DFT results

With PBEsol, we obtain for the (010) surface of BaSI (space group C2/m) (12.7 Å film) an E_vac − E_VBM of 4.5 eV.

With vdW-DF, we obtain for a film with its surfaces parallel to the (001) planes of indium hafnium oxide In₂HfO₅ (thickness ≈ 11 Å, indices referred to the ordered cell, Sc substituted for the outermost In) an E_vac − E_VBM of 5.4 eV.

Calculations on an ultrathin sheet of CoCl₃ (cobaltic chloride) (space group P-31m, No. 162) (layer number N = 1) with r²SCAN yield an E_vac − E_VBM of 7.2 eV.

With r2SCAN+D3(BJ)-ATM, we obtain for the (001) face of LaVO₄ (lanthanum orthovanadate) (space group I4₁/a, No. 88) (t_film = 11.9 Å) an E_vac − E_VBM of 7.1 eV.

Calculations on the (010) face of In₂AlAs₂Sb (space group Cm, No. 8) (t_film = 6.5 Å) with PBEsol yield an E_vac − E_VBM of 4.9 eV.

Calculations on the (100) face of ordered AgCl₀.₅Br₀.₅ (space group Fmm2, No. 42) (t_film = 16.8 Å) with N12-SX yield an E_vac − E_VBM of 6.7 eV.

Calculations on the (100) face of matlockite-type BaFI (t_film = 11.5 Å) with PBEsol yield an E_vac − E_VBM of 5.2 eV.

Calculations on the (100) face of CsAsF₄ (cesium tetrafluoroarsenite) (space group C2, No. 5) (t_film = 11.4 Å) with r²SCAN yield an E_vac − E_VBM of 7.1 eV.

With HISS, we obtain for the (110) face of potassium sodium chromium fluoride K₂NaCrF₆ (space group Fm-3m, No. 225) (t_film = 5.8 Å) an E_vac − E_VBM of 7.9 eV.

Calculations on the (110) face of lautite (CuAsS) (t_film = 5.3 Å) with HSE06 yield an E_vac − E_VBM of 5.8 eV.

Calculations on the (110) face of RbSnCl₂I (space group P-1, No. 2) (t_film = 9.2 Å) with PBEsol yield an E_vac − E_VBM of 6.1 eV.

With optB88-vdW, we obtain for the (001) face of SrHN (space group Cmcm, No. 63) (t_film = 10.8 Å) an E_vac − E_VBM of 2.9 eV.

Calculations on the (100) face of indium gallium aluminum phosphide InGaAl₃P₅ (space group Imm2, No. 44) (t_film = 5.9 Å) with PBEsol yield an E_vac − E_VBM of 5.5 eV.

Calculations on the (010) surface of PtPdTe2Se2 (space group P21/c) (6.5 Å film) with sX-LDA yield an E_vac − E_VBM of 5.8 eV.

Calculations on the (10-10) face of MgZnSSe (space group P6₃mc, No. 186) (t_film = 6.9 Å) with HLE16 yield an E_vac − E_VBM of 7.3 eV.

Calculations on the (100) face of RbCaF₃ (rubidium calcium trifluoride) (space group P4/mbm, No. 127) (t_film = 12.5 Å) with r²SCAN yield an E_vac − E_VBM of 7.7 eV.